Calculated properties

r2SCAN predicts that the (001) facet of orthorhombic Hf3P2 (Pnma, no. 62) has a work function of 3.71 eV.

r2SCAN+rVV10 gives the (111) facet of L12 Pt3Pb (Pm-3m, no. 221) a work function of 4.85 eV.

r2SCAN predicts that the (100) facet of orthorhombic YbPtZn (Pnma, no. 62) has a work function of 2.71 eV.

r2SCAN predicts that the (111) facet of B2 ScPt has a work function of 3.55 eV.

r2SCAN predicts that the (001) facet of tetragonal LaTcSi (P4/nmm, no. 129) has a work function of 1.99 eV.

PBE gives the (0001) facet of trigonal bismuth dioxide (BiO2) (P-3m1, no. 164) a work function of 6.22 eV.

r2SCAN predicts that the (001) facet of orthorhombic Y2Ru2Al (Immm, no. 71) has a work function of 2.33 eV.

r2SCAN predicts that the (001) facet of orthorhombic BaNiSi (Pnma, no. 62) (non-spin-polarized) has a work function of 2.12 eV.

r2SCAN predicts that the (110) facet of cubic MgNi2Sb (Fm-3m, no. 225) (non-spin-polarized) has a work function of 4.10 eV.

r2SCAN gives the (110) facet of α-tungsten monoboride (I41/amd, no. 141) a work function of 4.72 eV.

PBE predicts that the (0001) facet of hexagonal CsRh3Pb5 (P6/mmm, no. 191) has a work function of 1.81 eV.

r2SCAN predicts that the (100) surface of AgSe (Fm-3m) has a work function of 5.42 eV.

r2SCAN+rVV10 predicts that the (001) facet of orthorhombic La2RuTl (Pmmn, no. 59) has a work function of 2.92 eV.

r2SCAN+rVV10 gives the (0001) surface of CsSrCu4Si2 (P63/mmc) a work function of 1.86 eV.

r2SCAN predicts that the (103) facet of tetragonal CsPt2P2 (I4/mmm, no. 139) has a work function of 3.23 eV.

r2SCAN+rVV10 predicts that the (111) facet of orthorhombic zirconium disilicide (ZrSi2) (Cmcm, no. 63) has a work function of 4.06 eV. In experiments on ZrSi2 (Cmcm), the work function is 3.9 eV (approximate mid-value of reported values).